Simulation summary

Al4Cu2Pt (Cmmm) | r2SCAN | DOS within ~0.2 eV of E_F 0.178 states/eV per atom | modulus of rigidity (Hill average) 76.90 GPa | modulus of elasticity (Hill average) 195.3 GPa | isotropic Poisson ratio (VRH) 0.270 | longitudinal acoustic velocity (polycrystalline average) 5.896 km s⁻¹ | transverse sound velocity v_t of the polycrystalline aggregate 3.309 km s⁻¹